bixbyite In2O3 in Ia-3, No. 206, missing In atom, charge +1, spin 1, on the In site with 6 O at a mean 2.19 Å, about C1 symmetry, nucleus: In with 6 O at 2.11 to 2.23 Å, 2.18 Å from the atom with the most spin by DD-PBE0 on HSE06 geometries (remark: a lower, rearranged state exists; the state is in doubt; the isotropic part lacks core polarization) -> isotropic ¹¹⁵In hyperfine coupling a -41.8 MHz, axial ¹¹⁵In hyperfine coupling b (A∥ = a + 2b) -0.96 MHz
InGaZnO4 in P2/m, vacancy of Ga, Ga and Zn ordered in rows, charge -2, spin 1/2, about Cs symmetry, nucleus: In with 6 O at 2.10 to 2.25 Å, 3.49 Å from the atom with the most spin by HSE06 (remark: this charge is never the stable one; a lower, rearranged state exists; the state is in doubt; the isotropic part lacks core polarization) -> isotropic ¹¹⁵In hyperfine coupling a -4.37 MHz, axial ¹¹⁵In hyperfine coupling b (A∥ = a + 2b) 0.25 MHz